DFT results

With r2SCAN+rVV10, we obtain for BiZrCa [I4/mmm, #139] a Fermi-level DOS including spin-orbit effects of 0.76 per eV per atom.
Calculations on Ir6RhNi [P4/mmm, #123] with DFT-r2SCAN yield a Fermi-level DOS including spin-orbit effects of 0.92 per eV per atom and a cohesive energy including spin-orbit coupling of 6.00 eV atom⁻¹.
With DFT-r2SCAN, we obtain for ZrPdPt2 [P4/mmm] a Fermi-level DOS including spin-orbit effects of 0.12 per eV per atom.
Calculations on Bi5Ba3 [Fdd2, #43] with r2SCAN+rVV10 yield a Fermi-level DOS including spin-orbit effects of 0.44 per eV per atom.